crystal & space group & lab value & theory & remark & result \\
\hline
Cu3TaSe4(110)/ZnGa2O4(110) & - & - & r2SCAN+rVV10 & - & work of separation 1.16 J/m²; shortest distance across 2.06 Å; interface dipole -0.207 eV \\
Ir(111)/CuSbS2(001) & - & - & r2SCAN+rVV10 & this method failed a lab check: work of separation & work of separation 1.91 J/m² \\
Cmce KO(111) on Immm RbO(011) & - & - & r2SCAN+rVV10 & - & work of separation 0.372 J/m²; shortest distance across 2.58 Å; interface dipole -0.00803 eV \\
Ho/CdS(0001) contact & - & - & r2SCAN & - & interface energy -4.02 J/m² \\
BeSr2Si2O7 & P-421m, No. 113 & - & G0W0 from r2SCAN, before the exciton & - & calculated band gap by G0W0, before the exciton 8.15 eV \\
GaP(110)/BeS(110) & - & - & r2SCAN+rVV10 & - & work of separation 0.303 J/m²; shortest distance across 2.19 Å; interface dipole 0.170 eV \\
interface of Ga0.3125In0.6875As with InP0.5As0.5 on In0.75Al0.25As(001) & - & - & HSE06 + SOC & - & electron barrier from the first layer into the second 0.199 eV; hole barrier from the first layer into the second 0.211 eV; calculated first layer's gap 0.405 eV; calculated second layer's gap 0.815 eV \\
F-43m CuI(110) on F-43m NbFeSb(110) & - & - & r2SCAN+rVV10 with HSE06 band edges & - & valence offset (film less substrate) -0.431 eV; conduction offset (film less substrate) 0.869 eV \\
ScZr2Ti2Os5 & P4/mmm & - & r2SCAN & - & density 13.10 g/cm³; energy above competing phases 38 meV/atom; cohesive energy 7.14 eV/atom; states at Fermi level 0.23 per eV per atom \\
interface of NaSb0.5Ta0.5O3 with PbTiO3 on LaGaO3(001) & - & - & a dielectric-dependent hybrid + SOC & this method failed a lab check: barrier for electrons & electron barrier from the first layer into the second -1.17 eV \\
Nb2CS2/single-layer ZrSe2 junction & - & - & r2SCAN+rVV10 & - & unrelaxed work of separation 0.278 J/m²; spacing 3.29 Å; work function of the contact 5.79 eV; change of vacuum level on adding the sheet -0.0865 eV \\
Tl6PbCd9Te6F14 & I-4m2 & - & HSE06 & - & calculated band gap 1.9 eV \\
CoSi2(111)/Sc2Te3(001) & - & - & r2SCAN+rVV10 & this method failed a lab check: work of separation & work of separation 0.867 J/m² \\
NaF(100)/Si2N2O(110) & - & - & r2SCAN+rVV10 & - & work of separation 1.27 J/m²; shortest distance across 1.66 Å; interface dipole -2.58 eV \\
Fm-3m CaF2(111) on P-3m1 BaMg2As2(0001) & - & - & r2SCAN+rVV10 with HSE06 band edges & - & valence offset (film less substrate) -5.86 eV; conduction offset (film less substrate) 2.06 eV \\
V(110)/CoSb3(110) & - & - & r2SCAN+rVV10 with HSE06 band edges & this method failed a lab check: a barrier's change between two metals on one substrate & electron barrier 0.612 eV; hole barrier 0.182 eV \\
SnO2(101)/Te2O5(10-1), fit 4 & - & - & r2SCAN+rVV10 & - & work of separation 2.00 J/m²; shortest distance across 2.02 Å; interface dipole -0.0635 eV \\
amorphous Al0.8P0.2O1.7/GaN heterojunction & - & - & dielectric-dependent PBE0 & a learned potential made the glass & calculated insulator gap 8.12 eV \\
NdAlO3(11-20)/YFeO3(100) & - & - & r2SCAN+rVV10 & - & work of separation 2.99 J/m²; shortest distance across 1.86 Å; interface dipole 0.426 eV \\
Ni(111) on CuAlO2(01−12) (delafossite structure) & - & - & r2SCAN+rVV10 & this method failed a lab check: a work of adhesion's change between two substrates & work of separation 1.47 J/m²; work of adhesion (at most twice the metal's surface energy) 1.47 J/m²; contact angle 114 degrees \\
Fm-3m DyH2(111) on P-3m1 MgO2H2(0001) & - & - & r2SCAN+rVV10 & this method failed a lab check: work of separation & work of separation 0.385 J/m² \\
Fm-3m BaTe(100) on P-421m BaS3(100), fit 2 & - & - & r2SCAN+rVV10 with HSE06 band edges & - & valence offset (film less substrate) 0.862 eV; conduction offset (film less substrate) 0.454 eV \\
ZrGe3 & Cmcm & - & r2SCAN & - & density 6.99 g/cm³; energy above competing phases 99 meV/atom; cohesive energy 4.70 eV/atom; states at Fermi level 0.24 per eV per atom \\
Mn3Ta2Ge & P63/mmc, No. 194 & - & r2SCAN & - & net moment 0.0 μB/atom \\
ferroelectric orthorhombic HfO2(210)/hexagonal GaN(11-20) junction & - & the interface of GaN with HfO2: valence band offset = 0.3 eV (in size); the interface of HfO2 with GaN: conduction band offset = 0.5 eV (in size) & r2SCAN+rVV10 with HSE06 band edges & - & valence offset (film less substrate) -1.79 eV; conduction offset (film less substrate) 1.05 eV \\
BaS3(101)/Zn3Mo2O9(001) junction & - & - & r2SCAN+rVV10 with HSE06 band edges & - & valence offset (film less substrate) 1.67 eV; conduction offset (film less substrate) -0.278 eV \\
P-3m1 ZrTe2(0001) on Im-3m W(110) & - & - & r2SCAN+rVV10 & - & work of separation 1.48 J/m²; shortest distance across 2.72 Å; contact potential 0.0474 eV \\
YHf6Ru4Al & P4/mmm & - & r2SCAN & - & net moment 0.0 μB/atom \\
Hf3CP & Cmcm & - & r2SCAN & - & energy of formation -1.1 eV/atom \\
Dy2O3(110)/SiC(110) [F-43m] & - & - & r2SCAN+rVV10 & - & work of separation 2.02 J/m²; shortest distance across 1.69 Å; interface dipole -2.76 eV \\
Zr2CuAl8 & P4/mmm & - & PBEsol & - & shear modulus 55 GPa; Young's modulus 141 GPa \\
MoTeSe/PtSe2 van der Waals heterostructure & - & - & r2SCAN+rVV10 with HSE06 band edges & this method failed a lab check: barrier for holes & hole barrier from the lower sheet into the upper -0.0624 eV \\